According to LDA, hexagonal Zr2SeTe3 (space group P-6m2, No. 187) (ordering with P3m1 symmetry, 15% of pairs unlike) has a density of electronic states g(E) within roughly 0.4 eV on either side of the Fermi level of 0.516 states/eV per atom.